Calculated properties

At the r2SCAN+U level, KMn5O10 (space group P-1) shows a net spin moment of 0.0 μB per atom. According to r2SCAN meta-GGA, Mn2Co7Se8 (space group I-4m2, tetragonal) has a net spin moment of 0.5 μB per atom. At the DFT (PBE) level, TlAg5Se3 (space group Cmcm) shows a net spin moment of 0.0 μB per atom. According to DFT (PBE), KCuCl3 (space group P21/c) has a net spin moment of 0.0 μB per atom. According to r2SCAN meta-GGA, Mn2MgS3 (space group P63/mcm, hexagonal) has a net spin moment of 0.0 μB per atom. At the r2SCAN meta-GGA level, LaYPdTe2S (space group Cmcm) shows a net spin moment of 0.0 μB per atom. At the r2SCAN meta-GGA level, AuNi4Gd (space group F-43m, cubic) shows a net spin moment of 0.9 μB per atom. According to r2SCAN meta-GGA, Ru2Mg3 (space group P4132, cubic) has a net spin moment of 0.0 μB per atom. At the r2SCAN+U level, FeMgSiO4 (space group Imma, orthorhombic) shows a net spin moment of 0.0 μB per atom. According to DFT (PBE), Ni2P (space group Fm-3m, cubic) has a net spin moment of 0.0 μB per atom. According to r2SCAN+U, MgFeTi4O10 (space group Amm2) has a net spin moment of 0.0 μB per atom. In the lab, Cr3Te4 (C2/m) shows a saturation moment per atom of 0.857 μB (approximate, printed per Cr atom). According to r2SCAN+rVV10, Cr3Te4 (space group R-3m, rhombohedral) (remark: the magnetic order is undecided) has a net spin moment of 1.4 μB per atom.